rhombohedral Bi2Sb2Se3Te3 (space group R-3m) (R-3m order with 20% unlike pairs) was studied in revTPSS (remark: doubtful: it includes the strain energy of another functional's geometry), where its energy relative to the R-3m order with 0% unlike pairs equals 6.391 meV/atom.